{"compound": "MgCa₅S₆", "space_group": "C2/m, #12", "method": "LDA", "hole conductivity effective mass (directional harmonic mean) [m₀]": 0.475}
{"compound": "NaSe", "space_group": "P6₃/mmc, #194", "method": "HSE06", "remark": "doubtful", "hole conductivity effective mass (directional harmonic mean) [m₀]": 0.781}
{"compound": "Cd₄MgSe₅", "space_group": "I4̄, #82", "method": "r2SCAN+D3(BJ)", "hole conductivity effective mass (directional harmonic mean) [m₀]": 0.315}
{"compound": "NiBaO₂", "space_group": "P3₁21, #152", "method": "r2SCAN+rVV10", "hole conductivity effective mass (directional harmonic mean) [m₀]": 1.864, "maximum local spin moment [μ_B]": 1.548}
{"compound": "BiAl3O6", "space_group": "C2", "method": "LDA", "remark": "doubtful", "hole conductivity effective mass (directional harmonic mean) [m₀]": 2.515}
{"compound": "ZrCu₂Tl₂S₄", "space_group": "C2/m, #12", "method": "r2SCAN+SOC", "remark": "doubtful", "hole conductivity effective mass (directional harmonic mean) [m₀]": 0.986}
{"compound": "Mo₃S₃SeTe₂", "space_group": "Cm, #8", "system": "two-dimensional (2D) nanosheet, 2 monolayers", "method": "LDA", "hole conductivity effective mass (directional harmonic mean) [m₀]": 2.685}
{"compound": "HfSrPbS₄", "space_group": "Cmmm, #65", "method": "HSE06", "remark": "doubtful", "hole conductivity effective mass (directional harmonic mean) [m₀]": 0.923}
{"compound": "Sr₄SeSI₄", "space_group": "C2/m, #12", "method": "PBEsol+D3", "hole conductivity effective mass (directional harmonic mean) [m₀]": 0.711}
{"compound": "ZrRa₂O₄", "space_group": "I4/mmm, #139", "method": "TASK", "hole conductivity effective mass (directional harmonic mean) [m₀]": 1.367}
{"compound": "MgHfO3", "space_group": "R-3", "method": "HSE06", "remark": "doubtful", "hole conductivity effective mass (directional harmonic mean) [m₀]": 2.264}
{"compound": "InGa3Al4N6P2", "space_group": "Cm", "method": "r2SCAN", "hole conductivity effective mass (directional harmonic mean) [m₀]": 0.794, "enthalpy of mixing ΔH_mix from the Cmm2 end members Ga₂Al₂N₃P and In₂Al₂N₃P [meV per atom]": 16.67}